Computed values

Calculations on VCrB₇C [Pm, monoclinic] (+2.25% equibiaxial strain in (001), other strain components zero) with WC yield a density of states N(E) averaged over approximately E_F ± 0.2 eV of 0.152 states/eV per atom, an E(ε) − E(0) of 14.96 meV per atom and an average in-plane stress (tensile positive) of 13.33 GPa. Calculations on La₃Y₃TaNbS₁₄ [P1, triclinic] with revTPSS yield a computed E_g of 1.0 eV.